Simulation summary

HSE06 run on FeTaTi2 in P4/mmm, No. 123 (remark: doubtful: it includes the strain energy of another functional's geometry) finished: enthalpy of formation = 0.06 eV per atom
r2SCAN run on filled β-Mn-type Mo3NNi2, neutral missing nickel atom (v_{Ni}), 24-atom cell finished: mean radial displacement of the defect's first coordination shell (positive outward) = 0.002 Å, largest displacement magnitude among host-lattice atoms = 0.069 Å
HSE06 run on CuRh5 in P4/mmm, No. 123, (101)-oriented surface, 5.2 Å film finished: density of electronic states g(E) within roughly 0.2 eV on either side of the Fermi level = 0.889 states/eV per atom
r2SCAN run on HfNTa in P4/nmm, No. 129 finished: enthalpy of formation = -1.23 eV per atom
r2SCAN run on CaIr3Ti2 in P4/mmm, No. 123, (110)-oriented surface, 8.6 Å film finished: E_vac − EF = 3.97 eV
HSE06 run on triiron silicide in P63/mmc, No. 194, (0001)-oriented surface, 4.1 Å film finished: density of electronic states g(E) within roughly 0.2 eV on either side of the Fermi level = 0.363 states/eV per atom, spin polarization ratio near the Fermi energy = -12.76 %, maximum local spin moment = 3.032 Bohr magnetons
r2SCAN run on O4Ra2Zr in I4/mmm, No. 139, neutral missing radium atom (v_{Ra}), 35-atom cell finished: M_tot per cell = 2 Bohr magnetons, maximum local spin moment = 0.221 Bohr magnetons
PBEsol run on AgNi2Sn4 in C2/m, No. 12 finished: density of electronic states g(E) within roughly 0.4 eV on either side of the Fermi level = 0.381 states/eV per atom